DFT results

Calculations on the (10-10) surface of Mn2Ga2Sn (P-3m1) (3.8 Å film) with DFT-PBEsol yield an electronic density of states near the Fermi level (within about 0.2 eV) of 0.771 states/eV per atom, a spin polarization around the Fermi energy of -15.53 % and a maximum site-projected spin moment of 3.373 Bohr magnetons. With BEEF-vdW, we obtain for SrMgAgSn2 (I-4m2) an electronic density of states near the Fermi level (within about 0.2 eV) of 0.229 states/eV per atom.